1. Si<sub>0.5</sub>Ge<sub>0.5</sub>(100) with OH on the Si end and H on the Ge end of each dimer, placed on alternate sides of the row, inhibitor layer of butanethiol (bound by BuSH → C4H9S* + H*, opening a bond of the surface), 1.22 nm² cell: r2SCAN+rVV10 (remark: this method missed its lab check on layers' densities and losses; this layer may not form) differential adsorption reaction energy per molecule, 0 → 0.8 molecules/nm² (negative = exothermic) -0.94 eV
2. bare Cu(111), inhibitor layer of dichlorodimethylsilane (bound by SiMe2Cl2 → SiC2H6Cl* + Cl*), 1.48 nm² cell: rev-vdW-DF2//r2SCAN+rVV10 (remark: r2SCAN+rVV10 missed its lab check on layers' densities and losses; this layer may not form) differential adsorption reaction energy per molecule, 0 → 0.7 molecules/nm² (negative = exothermic) -0.73 eV
3. bare TiN(100), inhibitor layer of benzaldehyde (bound by benzaldehyde → benzaldehyde*), 1.78 nm² cell: r2SCAN+rVV10 (remark: this method missed its lab check on layers' densities and losses) differential adsorption reaction energy per molecule, 0 → 0.6 molecules/nm² (negative = exothermic) -2.06 eV
4. bare Ru(10-10), inhibitor layer of aniline (bound by aniline → C6H6N* + ½ H2), 0.92 nm² cell: r2SCAN+rVV10 (remark: this method missed its lab check on layers' densities and losses; this form may be reached only by further steps) differential adsorption reaction energy per molecule, 0 → 1.1 molecules/nm² (negative = exothermic) -3.13 eV
5. clean Ta(110), inhibitor layer of aniline (bound by aniline → C6H6N* + ½ H2), 1.23 nm² cell: optB88-vdW//r2SCAN+rVV10 (remark: r2SCAN+rVV10 missed its lab check on layers' densities and losses) differential adsorption reaction energy per molecule, 0 → 0.8 molecules/nm² (negative = exothermic) -3.20 eV
6. uncovered cubic TaN(100) in a distorted form, inhibitor layer of (dimethylamino)trimethylsilane (bound by SiMe3(NMe2) → SiC5H14N* + ½ H2), 1.54 nm² cell: r2SCAN+rVV10 (remark: this method missed its lab check on layers' densities and losses; its electronic state is in doubt) differential adsorption reaction energy per molecule, 0 → 0.6 molecules/nm² (negative = exothermic) -2.03 eV
7. m-HfO<sub>2</sub>(-111) with surface hydroxyls present as bridging OH (2.3 nm⁻²) and terminal OH (2.3 nm⁻²), inhibitor layer of (dimethylamino)trimethylsilane (bound by SiMe3(NMe2) + H* → SiC3H9* + C2H7N), 1.31 nm² cell: r2SCAN+rVV10 (remark: this method missed its lab check on layers' densities and losses) differential adsorption reaction energy per molecule, 0 → 0.8 molecules/nm² (negative = exothermic) -1.08 eV
8. methylated amorphous SiO2 (a model of SiOCH), with 2.8 Si-CH3 and 1.4 OH per nm², inhibitor layer of phenylphosphonic acid (bound by PhPO3H2 + OH* → PC6H6O3* + H2O), 1.45 nm² cell: rev-vdW-DF2//r2SCAN+rVV10 (remark: r2SCAN+rVV10 missed its lab check on layers' densities and losses; another form might fill its gaps; one patch of a glass that a learned potential made; the slab may have a lower form) differential adsorption reaction energy per molecule, 0 → 0.7 molecules/nm² (negative = exothermic) -0.44 eV
9. clean Mo(110), inhibitor layer of 1-hexene (bound by BuCHCH2 → BuCHCH2*), 1.54 nm² cell: r2SCAN+rVV10 (remark: this method missed its lab check on layers' densities and losses; another form of the layer is likelier) differential adsorption reaction energy per molecule, 0 → 0.7 molecules/nm² (negative = exothermic) -2.40 eV
10. GaN(0001), with OH on three in four of the top Ga atoms and H2O on the rest, inhibitor layer of butanethiol (bound by BuSH + OH* → C4H9S* + H2O), 1.05 nm² cell: rev-vdW-DF2//r2SCAN+rVV10 (remark: r2SCAN+rVV10 missed its lab check on layers' densities and losses; the slab has a lower form; this layer may not form) differential adsorption reaction energy per molecule, 0 → 1 molecules/nm² (negative = exothermic) -0.26 eV